compound; space group; system; method; remark; result; expt.
Al5 As3 In1 P3; P3m1, #156; under biaxial strain of -2% in the (0001) plane; DFT-PBEsol; -; lowest optical phonon at the zone centre (negative if imaginary) 35.40 cm⁻¹; -
Cd1 In2 O6 Si1; R-3, #148; -; PBEsol+D3; -; formation energy -1.86 eV per atom; -
Ag1 In1 S4 Si1; I-4, #82; -; PET-OMat-S (machine-learned potential); -; formation energy -0.53 eV per atom; -
BaYNO; P4/mmm; -; DFT-r2SCAN; -; mean electron effective mass 0.30 electron masses; -
Ir1 Mn2 Sn1; F-43m, #216; -; WC; not the ground state; "density of states within about 0.2 eV of the Fermi level 1.316 states/eV per atom; mean Fermi velocity 2.185 10⁵ m/s; spin polarisation near the Fermi level -58.36 %; largest spin moment on one atom 3.483 μB"; -
In1 Se2 Y1; R3m, #160; -; DFT-HSE06; -; volume 28.9 Å³ per atom; -
BaBe2P2; I4/mmm; -; DFT (LDA); doubtful: it includes the strain energy of another functional's geometry; formation energy -0.76 eV per atom; -
S1 Sn1; Pnma, #62; under uniaxial strain of +1.2% in the [001] direction; RS-DDH; -; computed band gap 0.81 eV; unstrained S1 Sn1 (Pnma): band gap 1.09 eV